{"formula": "wurtzite gallium mononitride", "sg": "P6₃mc, No. 186", "case": "Li-for-Ga substitution complexed with a Sc-for-Ga substitution, charge -2, Cs symmetry, local vibrational mode: the 2nd highest of 9, mostly of atoms other than the defect's Li", "xc": "HSE06 at r2SCAN's lattice", "remark": "may lie within the host's longitudinal optical band", "harmonic wavenumber [cm-1]": 764}
{"formula": "amorphous Ga-Zn-O with Ga:Zn = 1:2", "case": "O atom (bonded to 4 Zn; 3.63 Å from the defect) at an O vacancy holding two H (charge +2; as one H on metal and a hydroxyl; the missing O was bonded to 4 Zn; nearest metals Zn at 1.8 Å, Zn at 1.9 Å, Zn at 2.1 Å, Zn at 2.4 Å and Zn at 3.4 Å)", "xc": "r2SCAN", "remark": "such values missed their lab check; a learned potential made the glass", "quadrupole coupling C_Q of ¹⁷O [MHz]": 2.12, "field-gradient asymmetry η": 0.54}